| compound | space group | system | theory | result |
|---|---|---|---|---|
| GeS | P2_1/m, No. 11 | - | rVV10 | N(E) within ~0.4 eV of E_F 0.115 states/eV per atom; highest Γ-point phonon frequency of the simulation cell 392.7 1/cm |
| NaLiS | F-43m | - | PET-OMAD-S (machine-learned potential) | B_0 44 GPa |
| ScSi2NbO8 | I-4m2 | - | GGA-PBEsol | effective mass of electrons 1.87 m_e |
| Cu2CrS4 | P-42m | +2% biaxial strain in the (001) plane | rVV10 | wavenumber of the lowest-lying optical phonon at the Brillouin zone centre (negative if imaginary) 89.13 1/cm |